Simulation summary

formula & space group & functional & result \\
\hline
cubic barium bismuthate (BaBiO3) & Pm-3m, #221 & r2SCAN meta-GGA & net spin moment 0.0 Bohr magnetons per atom \\
KNaS & Pnma & HSE06 hybrid DFT & calculated minimum direct band gap 3.70 eV \\